| Compound | Symmetry | Case | Functional | Remark | Result |
|---|---|---|---|---|---|
| bare Ru(0001) surface | - | reaction Hf(MeCp)2Me(OMe) → Hf(MeCp)2(OMe)* + Me* (Hf(MeCp)2Me(OMe) = methoxo(methyl)bis(methylcyclopentadienyl)hafnium) at a full inhibitor layer of acetic acid (bound by AcOH → C2H3O2* + ½ H2; 7.6 per nm²), less one molecule per cell,, 1.57 nm² slab cell, gas phase at 10 Pa | transition-state theory on rev-vdW-DF2//r2SCAN+rVV10 | not checked against measurements; a surface atom is drawn up, over an unknown barrier; from a constrained structure, not a true saddle; the final products' energy is unknown; the inhibitors move aside, over an unknown barrier; with estimated vibrations | lg(r$_{net}$ / s⁻¹) per site, competing pathways excluded, T = 150 °C -52.9; lg(r$_{net}$ / s⁻¹) per site, competing pathways excluded, T = 250 °C -43.6; lg(r$_{net}$ / s⁻¹) per site, competing pathways excluded, T = 350 °C -37.3 |
| amorphous multicomponent oxide with In, Ga and Zn cations in a mole ratio of 2:1:2 | - | O atom (bonded to 3 In; 2.99 Å from the defect) at interstitial H (charge -1; as H on metal; nearest metals Zn at 1.7 Å, In at 1.8 Å, In at 2.4 Å, In at 3.1 Å and Zn at 3.6 Å) | r2SCAN | not checked against measurements; a learned potential made the glass; usually not the lowest form at this charge; without the cell's charged background, about 0.2 eV higher per unit of positive charge; with the core hole its sign may differ | initial-state ΔBE(O 1s) vs. the O mean in the defect-free film -0.09 eV; initial-state chemical shift of the O 1s XPS binding energy from the same atom's defect-free value 0.07 eV |
| low-density amorphous structure of InGaZnO$_4$ at 5.53 grams per cubic centimetre | - | O atom (bonded to 1 In, 1 Ga and 1 Zn at 1.83 to 2.12 Å), sample 5, generated by quenching, no defect introduced | HSE06 on r2SCAN geometries | such values missed their lab check; a learned potential made the glass | ¹⁷O quadrupole coupling C_Q (eQV_zz/h) 5.45 MHz |
| hydroxylated α-cristobalite SiO$_2$(101) with 4.9 single silanols per nm² | - | reaction O-SiH(NMe2)2* + O3 → O-Si(NMe2)2(OOOH)* (oxidant's insertion; following O-H* + SiH(NMe2)3 → O-SiH(NMe2)2* + HNMe2; the grafted Si is bonded to one O of the surface), A = 1.63 nm² per surface cell | RPBE//r2SCAN+rVV10 | not checked against measurements | adsorption energy prior to reaction, negative for binding -0.05 eV; ΔE$_{rxn}$ from the separated reactants to the product -2.56 eV; energy of reaction from isolated reactants to product, at the best site identified -2.77 eV |
| β-gallium sesquioxide | - | N$_{O}$-F$_{O}$, charge +1, spin 1/2, on the O site with 3 Ga at a mean 1.91 Å and the O site with 3 Ga at a mean 1.87 Å, about C1 symmetry, nucleus: Ga with 1 N at 1.93 Å and 4 O at 1.94 to 2.08 Å, 1.93 Å from the atom with the most spin | r2SCAN on HSE06 geometries | - | atomic spin population (Voronoi partitioning) -0.005 electrons |
| bare W(100) surface | - | one impact of a neutral 8 eV He atom, incidence ⊥ surface, top-layer W 0.77 Å off the incident axis, another W 1.23 Å off it at depth 1.5 Å, slab T = 0 K, depth from the top host atom (+ below, − above) | r2SCAN molecular dynamics | one trajectory, not a mean | kinetic energy of the projectile at t = 20.1 fs 5.88 eV; kinetic energy of the projectile at t = 23.9 fs 6.46 eV; kinetic energy of the projectile at t = 31.1 fs 7.30 eV; kinetic energy of the projectile at t = 37.9 fs 7.53 eV; kinetic energy of the projectile at t = 41.3 fs 7.55 eV; kinetic energy of the projectile at t = 48.1 fs 7.62 eV |
| Cs + Lu system (two neutral atoms in free space) | - | lowest electronic state found, relative to the separated-atom limit | scalar-relativistic LDA | not checked against measurements | energy relative to the separated atoms at R = 2.6 Å 0.430 eV; energy relative to the separated atoms at R = 2.8 Å -0.080 eV; energy relative to the separated atoms at R = 3 Å -0.337 eV; energy relative to the separated atoms at R = 3.25 Å -0.452 eV |
| IrAl | Pm-3m | free-standing 0.42 nm thick (110) film, 2 atomic layers, 300 K, current along [1-10] | PBEsol + non-self-consistent spin-orbit coupling on rescaled r2SCAN geometries | not checked against measurements | Sharvin conductance per unit width 6.21 G₀/nm; ballistic conductance per unit cross-sectional area 1.14 ×10¹⁵ S/m²; ballistic G/A as a fraction of the bulk value 3.71; σ/σ$_{bulk}$ in the constant relaxation time approximation with τ = τ$_{bulk}$ 2.48 |
| amorphous In-Ga-Zn oxide (In:Ga:Zn = 3:1:1) | - | O atom (bonded to 2 In and 2 Zn at 1.92 to 2.24 Å), defect-free, quenched sample 3 | HSE06 on r2SCAN geometries | such values missed their lab check; a learned potential made the glass | ¹⁷O quadrupole coupling C_Q (eQV_zz/h) 2.22 MHz |
| AlMe3 adsorbed on bare amorphous Al2O3 | - | molecularly adsorbed at 0.90 per nm² | ωB97M-V//r2SCAN+rVV10 | not checked against measurements; one small patch, and a learned potential made the glass; at best metastable, as a reacted form is lower in r2SCAN+rVV10 | E(adsorbate/surface) − E(surface) − ½E(Al2Me6) -2.05 eV |
| amorphous Si$_3$N$_4$, surface groups: 4.3 NH$_2$/nm² + 4.3 NH/nm² | - | reaction [C5H7O2]* + Ru(chd)(CO)3 → [C5H7O2]Ru(chd)(CO)2* + CO (Ru(chd)(CO)3 = tricarbonyl(1,3-cyclohexadiene)ruthenium) at a full inhibitor layer of acetylacetone (enol) (bound by Hacac + NH2* → C5H7O2* + NH3; 3.4 per nm²), 1.16 nm² slab cell, gas phase at 10 Pa | transition-state theory on ωB97M-V//r2SCAN+rVV10 | not checked against measurements; its edge-sharing tetrahedra may be unusually reactive; no saddle was found; one patch of a glass that a learned potential made; the products lie above the transition state; the slab has a lower form; with estimated vibrations | lg(r$_{net}$ / s⁻¹) per site, competing pathways excluded, T = 150 °C -7.1; lg(r$_{net}$ / s⁻¹) per site, competing pathways excluded, T = 250 °C -5.8; lg(r$_{net}$ / s⁻¹) per site, competing pathways excluded, T = 350 °C -4.9 |
| self-standing CeO$_2$(110) film of 3 cationic layers derived from the bulk Fm-3m fluorite structure | - | uncovered surfaces | r2SCAN+rVV10 | not checked against measurements | mean bond length of surface oxygen with 3 cation neighbours 2.33 Å; avg. Bader charge of surface O (CN = 3) -1.16 e |
| (2×1) phase of H-covered Si(001) | - | band of the Ge-H stretch of GeH bonded to three Si (one mode per cell) at the reacting site before the step BH3(g) + H* → BH2* + H2(g) (at a surface Ge atom next to Si), in-plane cell area of 2.4 nm² | PBEsol | not checked against measurements | infrared intensity per cell for polarization perpendicular to the surface 21 km/mol |
| YAu2 | I4/mmm | (111) top surface, current in that plane and perpendicular to [1-10], single crystal with fully diffuse surfaces | r2SCAN + a Boltzmann size-effect model | not checked against measurements; its bulk resistivity comes from a calculation that missed its lab check | electrical resistivity as a 5 nm thin film at 295 K 20.9 μΩ-cm; electrical resistivity as a 10 nm thin film at 295 K 15.4 μΩ-cm; electrical resistivity as a 20 nm thin film at 295 K 12.3 μΩ-cm |
| nonpolar orthorhombic Pbcn polymorph of HfO$_2$ at an Ti cation fraction of 37.5% | - | 0 GPa, Hf$_{20}$Ti$_{12}$O$_{64}$ quasirandom supercell, single configuration | r2SCAN | not checked against measurements | energy relative to the m-phase 4.6 meV per formula unit |
| Ir$_2$SrB$_2$ | #70 | crystal structure from r²SCAN, cell edges a, b, c in order of increasing length | PBEsol | - | Fermi velocity averaged over the Fermi surface 4.51 ×10⁵ m/s |
| O in place of one Rh atom 4.0 Å below the Rh(110) surface | - | O relaxes off the site | rev-vdW-DF2 | this method missed its lab check on pure metals | E$_{sub}$ (O from H$_2$O(g) − H$_2$(g), Rh to Rh(s)) 3.51 eV; energy of the impurity at this site relative to the same kind of site 5.2 Å deep (negative means more stable here) 0.03 eV |
| bare Mo(110) surface | - | reaction Ru(chd)(CO)3 → Ru(CO)3* + chd* (Ru(chd)(CO)3 = tricarbonyl(1,3-cyclohexadiene)ruthenium), A = 1.12 nm² per cell | rev-vdW-DF2//r2SCAN+rVV10 | not checked against measurements | energy change from isolated reactants to adsorbed products, surface annealed -5.50 eV |
| clean (100) surface of TiN | - | Si atom (bonded to H and 3 C) of intact adsorbed SiHMe3, adsorbed at an areal density of 0.86/nm² | r2SCAN ΔSCF on r2SCAN+rVV10 geometries | not checked against measurements | initial-state part of the Si 2p3/2 shift (relative to Si bonded to H and 3 C in gaseous SiHMe3, after adding the adsorbate-free surface's work function) 0.82 eV |
| solid Zr(C4H9Se)2(C5H5)2 (C4H9Se has SMILES CC(C)(C)[Se-]) | - | crystallizing as discrete molecules in P41212, with Z = 4 for the primitive cell | r2SCAN-D4//rev-vdW-DF2 | the same calculation in rev-vdW-DF2 missed its lab check on differences between like compounds | static energy of sublimation ΔE$_{sub}$, phonons and molecular vibrations excluded 122.3 kJ mol⁻¹; enthalpy change on sublimation at 298 K 116.7 kJ mol⁻¹; ΔE$_{disp}$ (D4 part of the static sublimation energy) 76.2 kJ mol⁻¹ |
| metathesis reaction TaI$_5$ + SiH$_2$Cl$_2$ → TaClI$_4$ + SiH$_2$ClI in the gas phase | - | - | PBE0-D3(BJ)//ωB97X-D3(BJ) | not checked against measurements | enthalpy of activation at 298 K (singlet pathway, from separated reactants) 57.0 kJ mol⁻¹ |
| F⁻-induced Sc–O bond scission in the Sc$_2$O$_3$ model cluster Sc(OH)$_2$(H$_2$O)-OSc(OH)$_2$(H$_2$O) in water | - | extra explicit waters: 3, etchant: 1 M, path: new group binds to the metal first | PBE0-D3(BJ)/SMD//B3LYP-D4 | this method missed its lab check; includes the metal's uptake of water; the metal may hold too few waters; forms with a further bridge, which can be much lower, were left out | G$_{rel}$ of the reactant complex (RC) at 25 °C, with the infinitely separated reactants set to zero -32.3 kJ mol⁻¹; activation free energy from the separated reactants to the first transition state (Sc–F bond formation) at 25 °C 1.2 kJ mol⁻¹; G$_{rel}$ of the intermediate after coordination of a new non-water ligand to the metal and before bond cleavage (25 °C, reference: separated reactants) -63.4 kJ mol⁻¹; Gibbs free energy of TS2 (Sc–O bond cleavage) relative to the separated reactants at 25 °C -24.3 kJ mol⁻¹; ΔG(separated reactants → product complex) at 25 °C -29.4 kJ mol⁻¹ |
| monoclinic ZrO2 | P21/c | vacancy on O's site, fourfold O site, charge +2, no free-carrier scattering, 1e20 defects/cm³, axes a < b < c | HSE06 (partly with r2SCAN force constants) + T-matrix and Boltzmann transport | the same calculation in r2SCAN missed its lab check on dopants that give free carriers; the defect's scattering is probably a little low; the host's anharmonic force constants fit less well than usual; a lower structure may have been missed; this charge state may not be the stable one | a-axis phonon thermal conductivity at 300 K 9.25 W/mK; lattice thermal conductivity along the b axis at 300 K 10.8 W/mK; lattice thermal conductivity perpendicular to the ab plane at 300 K 8.13 W/mK |
| nitrided SiO$_2$ on the (0001) and (000-1) faces of 4H-SiC | - | C atom (bonded to 4 Si at 1.72 to 1.85 Å; 7.1 Å from the defect's centre; 1.8 Å into the 4H-SiC from the interface at the Si face (0001) of 4H-SiC) at interstitial H (charge -1; 5.3 Å into the amorphous SiO2 from the interface at the Si face (0001) of 4H-SiC) in a stack | HSE06 | one small model of the interface; atoms move off their sites | IAO partial charge on C in the ground state -1.12 e |
| wurtzite cadmium monosulfide | #186 | Ru$_{i}$ | DD-RSH-CAM | - | shortest Ru–S bond length, q = +3 2.48 Å; shortest Ru–S bond length, q = +2 2.56 Å; shortest Ru–S bond length, q = +1 2.72 Å; shortest Ru–S bond length, q = 0 2.44 Å |
| gas-phase protolysis Ir(acac)(CO)2 + HI → IrI(CO)2 + Hacac | - | Hacac: acetylacetone (enol), acac: acetylacetonate | transition-state theory with Eckart tunneling on ωB97M-V//ωB97X-D3(BJ) | this method missed its lab check on rates | log10 per-collision reaction probability (HPL, 100 °C) -11.7; log10 per-collision reaction probability (HPL, 200 °C) -10.1; log10 per-collision reaction probability (HPL, 300 °C) -9.1; log10 per-collision reaction probability (HPL, 400 °C) -8.3 |
| scission of the Si-N bond of Si(NH$_2$)$_3$-N(SiH$_3$)$_2$ (a Si3N4 model cluster) by NH$_2$O⁻ in aqueous solution | - | with 3 extra explicit water molecules and 1 M etchant, via an associative route | LC-ωPBE-D3(BJ)/SMD//B3LYP-D4 | this method missed its lab check; the change with temperature is unreliable; ωB97M-V's Si-N barriers are far below those from measured etch rates | log10 of the per-bond transition state theory rate in s⁻¹ at 80 °C in 1 M etchant -3.1 |
| gas-phase reaction WCl5 → WCl4 + Cl | - | - | PBE0-D3(BJ) | spin-orbit coupling is treated only roughly | W-Cl internuclear distance to the outgoing ligand in the undissociated reactant 2.300 Å; total bond order to the leaving ligand (Wiberg-Mayer analysis) 0.88; relaxed force constant of the dissociating bond 226 N/m; Σq_Bader over the atoms of the leaving ligand, reactant state -0.50 e; bond snapping energy (electronic, unrelaxed fragments) 332 kJ mol⁻¹ |
| OH-terminated amorphous HfO$_2$ (6.7 OH nm⁻²) | - | reaction O-H* + MoCl5 → O-MoCl4* + HCl at a full inhibitor layer of 3-hexyne (bound by hexyne + H* → C6H11*; 2.5 per nm²), A = 1.19 nm² per cell | r2SCAN+rVV10 | not checked against measurements; an unconfirmed saddle; one patch of a glass that a learned potential made | E$_{TS}$ relative to the separated reactants -0.25 eV; transition-state energy difference between the inhibited and uninhibited surfaces (inhibited − uninhibited, each at its best site) 1.70 eV |
| TiCl$_4$ on clean anatase TiO$_2$(001) | - | coverage 0.78 per nm², reacted: split into TiCl2 (on O) and 2 × Cl (on Ti), 2 Ti-Cl bonds opened | HSE06-D3//r2SCAN+rVV10 | not checked against measurements; the real surface's reconstruction is left out; other products may be lower | reactive adsorption energy E$_{ads}$ vs. gas-phase adsorbate (more negative = stronger binding) -4.49 eV |
| [WF$_5$(H$_2$O)] in water | - | six-coordinate octahedral, total spin 1/2 | B3LYP-D4/C-PCM with no outer waters | - | minimum tungsten-to-fluorine bond distance 1.865 Å; largest tungsten–fluorine bond distance 1.923 Å; bond length R(W–OH₂) 2.079 Å |
| gas-phase reaction Ni(CO)3(PH3) → Ni(CO)3 + PH3 | - | - | a collision-limit estimate on ωB97M(2)//PBE0-D3(BJ) | not checked against measurements | log10 of an upper bound on the high-pressure rate constant in s⁻¹ at 200 °C 2.5; log10 of an upper bound on the high-pressure rate constant in s⁻¹ at 300 °C 5.1; log10 of an upper bound on the high-pressure rate constant in s⁻¹ at 400 °C 7.0 |